DFT results

scalar-relativistic r2SCAN run on two-atom system of uncharged Y and Bi in free space, lowest electronic state found, unrestricted calculation finished: number of excess majority-spin electrons at a distance of 0.35 Å = 0.00, number of excess majority-spin electrons at a distance of 0.4 Å = 2, number of excess majority-spin electrons at a distance of 0.45 Å = 6, number of excess majority-spin electrons at a distance of 0.5 Å = 4, number of excess majority-spin electrons at a distance of 0.6 Å = 2, number of excess majority-spin electrons at a distance of 0.7 Å = 2
scalar-relativistic PBE0 run on two-atom system of uncharged He and La in free space, lowest electronic state found, unrestricted calculation (remark: unlike r2SCAN's) finished: number of excess majority-spin electrons at a distance of 3 Å = 1, number of excess majority-spin electrons at a distance of 3.25 Å = 1
scalar-relativistic r2SCAN run on two-atom system of uncharged He and V in free space, lowest electronic state found, unrestricted calculation finished: number of excess majority-spin electrons at a distance of 2.2 Å = 5, number of excess majority-spin electrons at a distance of 2.4 Å = 5
scalar-relativistic CCSD(T) run on two-atom system of uncharged Ca and Cs in free space, lowest electronic state found, unrestricted calculation (remark: unlike r2SCAN's) finished: number of excess majority-spin electrons at a distance of 1 Å = 1
scalar-relativistic r2SCAN run on two-atom system of uncharged B and Os in free space, lowest electronic state found, unrestricted calculation finished: number of excess majority-spin electrons at a distance of 0.2 Å = 1, number of excess majority-spin electrons at a distance of 0.25 Å = 1, number of excess majority-spin electrons at a distance of 0.3 Å = 1, number of excess majority-spin electrons at a distance of 0.35 Å = 1, number of excess majority-spin electrons at a distance of 0.4 Å = 1, number of excess majority-spin electrons at a distance of 0.45 Å = 1
scalar-relativistic LDA run on two-atom system of uncharged Fe and Pd in free space, lowest electronic state found, unrestricted calculation (remark: unlike r2SCAN's) finished: number of excess majority-spin electrons at a distance of 1.4 Å = 2
scalar-relativistic Hartree-Fock run on two-atom system of uncharged Ge and Ta in free space, lowest electronic state found, unrestricted calculation (remark: unlike r2SCAN's) finished: number of excess majority-spin electrons at a distance of 2.2 Å = 5
scalar-relativistic ωB97M-V run on an isolated pair of neutral Ta atoms, lowest electronic state found, spin-unrestricted (remark: unlike r2SCAN's) finished: number of excess majority-spin electrons at a distance of 0.45 Å = 4, number of excess majority-spin electrons at a distance of 1.8 Å = 2, number of excess majority-spin electrons at a distance of 2 Å = 2
scalar-relativistic Hartree-Fock run on an isolated pair of neutral N and Pt atoms, lowest electronic state found, spin-unrestricted (remark: unlike r2SCAN's) finished: number of excess majority-spin electrons at a distance of 1.5 Å = 3
scalar-relativistic Hartree-Fock run on an isolated pair of neutral Cl and K atoms, lowest electronic state found, spin-unrestricted (remark: unlike r2SCAN's) finished: number of excess majority-spin electrons at a distance of 0.7 Å = 6, number of excess majority-spin electrons at a distance of 1.1 Å = 2, number of excess majority-spin electrons at a distance of 1.5 Å = 2
scalar-relativistic r2SCAN run on two-atom system of uncharged Zn and In in free space, lowest electronic state found, unrestricted calculation finished: number of excess majority-spin electrons at a distance of 0.7 Å = 1, number of excess majority-spin electrons at a distance of 0.8 Å = 1, number of excess majority-spin electrons at a distance of 0.9 Å = 1, number of excess majority-spin electrons at a distance of 1 Å = 3, number of excess majority-spin electrons at a distance of 1.1 Å = 3, number of excess majority-spin electrons at a distance of 1.2 Å = 3
scalar-relativistic r2SCAN run on two-atom system of uncharged Mn and Cs in free space, lowest electronic state found, unrestricted calculation (remark: spin-contaminated, so the true ground state's may differ) finished: number of excess majority-spin electrons at a distance of 2.8 Å = 4, number of excess majority-spin electrons at a distance of 3 Å = 4, number of excess majority-spin electrons at a distance of 3.25 Å = 4
scalar-relativistic PBE0 run on two-atom system of uncharged Sr and Tc in free space, lowest electronic state found, unrestricted calculation (remark: unlike r2SCAN's) finished: number of excess majority-spin electrons at a distance of 0.35 Å = 3
scalar-relativistic LDA run on two-atom system of uncharged V and Br in free space, lowest electronic state found, unrestricted calculation (remark: unlike r2SCAN's) finished: number of excess majority-spin electrons at a distance of 1.6 Å = 2
scalar-relativistic LDA run on two-atom system of uncharged H and Ta in free space, lowest electronic state found, unrestricted calculation (remark: unlike r2SCAN's) finished: number of excess majority-spin electrons at a distance of 1.3 Å = 2, number of excess majority-spin electrons at a distance of 1.4 Å = 2
scalar-relativistic Hartree-Fock run on an isolated pair of neutral Co and Cd atoms, lowest electronic state found, spin-unrestricted (remark: unlike r2SCAN's) finished: number of excess majority-spin electrons at a distance of 1.8 Å = 5, number of excess majority-spin electrons at a distance of 2 Å = 5